Simulation summary

Compound  System  Method  Remark  Segregation energy from the ninth atomic layer to the top atomic layer (a threefold site next to one anion) (negative if favourable) [eV]  ΔE(9→3) for segregation between atomic layers (negative if favourable) [eV]  E_seg (atomic layer 9 → 5, negative = favorable) [eV]  Subsurface segregation energy from the ninth to the seventh atomic plane (negative if favourable) [eV]
H-covered GaP(001)-2×2  neutral Bi atom on P's site, one H on each dimer, 1.18 nm² cell  HSE06-D3(BJ)//r²SCAN+rVV10  r2SCAN+rVV10 missed its lab check  -1.45  -0.71  -0.06  -0.15